amorphous SiO2 with 4.1 OH per nm², reaction [C8H11O2Si]* + Mo(CO)6 → [C8H11O2Si]Mo(CO)5* + CO at a full inhibitor layer of trimethoxy(phenyl)silane (bound by SiPh(OMe)3 + H* → SiC8H11O2* + CH4O; 2.1 per nm²), 1.45 nm² cell, gas at 10 Pa; transition-state theory on ωB97M-V//r2SCAN+rVV10 (remark: not checked against measurements; one patch of a glass that a learned potential made; the slab has a lower form; with estimated vibrations); log10 of the site-normalised net rate (s⁻¹) at 150 °C, parallel reactions not considered: -6.5; log10 of the site-normalised net rate (s⁻¹) at 250 °C, parallel reactions not considered: -5.2; log10 of the site-normalised net rate (s⁻¹) at 350 °C, parallel reactions not considered: -4.2